DFT-r2SCAN run on LaRu2B2 (space group I4/mmm) finished: Ru–B nearest-neighbor distance = 2.11 angstrom, La–B nearest-neighbor distance = 3.09 angstrom
DFT-r2SCAN run on V4Mo2Ge3C3 (space group No. 15) finished: V–C nearest-neighbor distance = 2.03 angstrom, Mo–C nearest-neighbor distance = 2.11 angstrom, V–Ge nearest-neighbor distance = 2.60 angstrom
r2SCAN+U run on Ba7Fe5Ge2O20 (space group No. 166) finished: Ge–O nearest-neighbor distance = 1.72 angstrom, Fe–O nearest-neighbor distance = 1.86 angstrom, Ba–O nearest-neighbor distance = 2.53 angstrom
DFT-r2SCAN run on AuCu3-type YTl3 finished: Y–Tl nearest-neighbor distance = 3.35 angstrom
DFT-r2SCAN run on PaRuGa2 (space group No. 11) finished: Pa–Ru nearest-neighbor distance = 2.51 angstrom, Ru–Ga nearest-neighbor distance = 2.60 angstrom
DFT-r2SCAN run on Mg2ZnAl (space group Cm) finished: Zn–Al nearest-neighbor distance = 2.70 angstrom, Mg–Zn nearest-neighbor distance = 2.87 angstrom
DFT-r2SCAN run on CaMg6Cu6 (space group No. 71) finished: nearest-neighbour spacing d(Cu–Cu) = 2.59 angstrom, Mg–Cu nearest-neighbor distance = 2.68 angstrom, Ca–Mg nearest-neighbor distance = 3.08 angstrom
DFT-r2SCAN run on Na2CdZn2O4 (space group No. 12) finished: Zn–O nearest-neighbor distance = 1.90 angstrom, Cd–O nearest-neighbor distance = 2.31 angstrom, Na–O nearest-neighbor distance = 2.36 angstrom